{"compound": "the gas-phase reaction Bi(OiPr)3 + H2O → Bi(OH)(OiPr)2 + iPrOH", "method": "ωB97M(2)//PBE0-D3(BJ)", "remark": "not checked against measurements; the barrier from the reactants' complex may be much higher", "activation enthalpy at 298 K (one step, from separated reactants) [kJ/mol]": 20.3}